{"formula": "reaction SiI* → I* + Si* on Si/Ti-terminated C54-TiSi2(131) (axes a < b < c)", "xc": "harmonic transition-state theory on rev-vdW-DF2", "remark": "this method missed its lab check on barriers; the surface itself rearranges", "log10(k1/s⁻¹), forward step, T = 200 °C": 10.3, "log10(k1/s⁻¹), forward step, T = 300 °C": 10.8, "log10(k1/s⁻¹), forward step, T = 400 °C": 11.1}
{"formula": "am-SiO2 with a surface OH concentration of 4.1 per nm²", "case": "C atom (in C16H41HfN4; bonded to 3 H and C; C-C 1.52 Å) of reacted Hf(NEt2)4 (turned into C16H41HfN4 (with H from the slab, on O)), 0.34 nm⁻² coverage", "xc": "r2SCAN+rVV10", "remark": "one small patch, and a learned potential made the glass; the surface is metastable, as it has a lower form; other products may be lower", "carbon–hydrogen bond length [Å]": 1.09, "vertical position with respect to the top non-H surface atom prior to adsorption [Å]": -2.2}